First-principles data

RPBE//rev-vdW-DF2 gives MoOCl4(ads) → MoOCl3(ads) + Cl(ads) on the Mo(110) surface (remark: this method puts whole depositions too far uphill) a reaction energy (each species adsorbed separately) of -0.89 eV.

RPBE//rev-vdW-DF2 predicts that SiF2CH3(ads) → SiFCH3(ads) + F(ads) on the Ru(0001) surface (remark: not checked against measurements) has a reaction energy (each species adsorbed separately) of 0.73 eV.

RPBE//rev-vdW-DF2 predicts that the reaction cyclo[CH2CH2CH2CH2CH]* → cyclo[CH2CH2CH2CHCH]* + H* on Al-terminated γ-TiAl(110) (remark: not checked against measurements) has a reaction energy (each species adsorbed separately) of -0.09 eV.

rev-vdW-DF2//r2SCAN+rVV10 gives the reaction pyrrole → NC4H4* + H* (by N-H scission) on amorphous HfO2 surface with an OH density of 6.7 nm⁻² (1.19 nm² cell) (remark: not checked against measurements; one patch of a glass that a learned potential made) a reaction energy (from the separated reactants to the adsorbed products, with the surface annealed) of -0.45 eV.

optB88-vdW//r2SCAN+rVV10 gives the reaction [C6H4N3]* + Ru(tmm)(CO)3 → [C6H4N3]Ru(tmm)(CO)2* + CO (Ru(tmm)(CO)3 = tricarbonyl(trimethylenemethane)ruthenium) at a full inhibitor layer of benzotriazole (bound by benzotriazole + OH* → C6H4N3* + H2O; 2.1 per nm²) on amorphous SiO2 surface with an OH density of 4.1 nm⁻² (1.45 nm² cell) (remark: not checked against measurements; one patch of a glass that a learned potential made; the separated products may be too high; the slab has a lower form) a reaction energy (from the separated reactants to the separated products) of 0.18 eV.

r2SCAN+rVV10 predicts that the reaction MoCl5 → MoCl4* + Cl* at a full inhibitor layer of 3-hexyne (bound by hexyne → C6H9* + ½ H2; 3.4 per nm²) on W(110) (clean surface) (1.48 nm² cell) (remark: not checked against measurements; the inhibitors move aside, over an unknown barrier) has a reaction energy (from the separated reactants to the adsorbed products) of -0.31 eV.

rev-vdW-DF2 gives Ti(CH3)Cl2* → TiCl2* + CH3* on Si-terminated C54-TiSi2(111) (remark: this method puts whole depositions too far uphill; a pose that displaces a surface atom is lower) a reaction energy (each species adsorbed separately) of -0.49 eV.

optB88-vdW//rev-vdW-DF2 gives RhF6(ads) → RhF5(ads) + F(ads) on the Rh(111) surface (remark: this method puts whole depositions too far uphill) a reaction energy (each species adsorbed separately) of -1.16 eV.

rev-vdW-DF2//r2SCAN+rVV10 gives the reaction AsH3(g) → AsH2* + H* (dissociative adsorption) at the two atoms of one dimer (bare Si and bare Si) on clean Si(001)-(2×1) with one subsurface P atom just below the reaction site (2.36 nm² cell) (remark: not checked against measurements) a reaction energy (from the separated reactants to the product) of -2.30 eV.

RPBE//rev-vdW-DF2 predicts that ZnI* + H* → Zn* + HI* on the Cu(111) surface (remark: this method puts whole depositions too far uphill) has a reaction energy (each species adsorbed separately) of 1.71 eV.

r2SCAN+rVV10//rev-vdW-DF2 predicts that the surface reaction CH3C(CH3)O_ads → CH3CCH3_ads + O_ads on TiN(100), N/Ti termination (remark: not checked against measurements) has a reaction energy (each species adsorbed separately) of 0.43 eV.

PBE0-D3(BJ) on r2SCAN+rVV10 geometries gives the reaction Si-O + HBr → Si-Br + H-O of one molecule with one Si-O bond in low-k organosilicate glass (SiCOH) with a 1:1 CH3:Si ratio (Si22C22O33H66 supercell) (at one 1.63 Å bond picked as typical, with the attacked Si bonded to 3 O and 1 C, and the leaving O to 2 Si at an angle of 130° to the bond) (remark: the same calculation in r2SCAN+rVV10 missed its lab check on reaction energies; the glass is a bond-switching model) a reaction energy (from the free gas and the empty glass, negative if favourable) of 0.38 eV.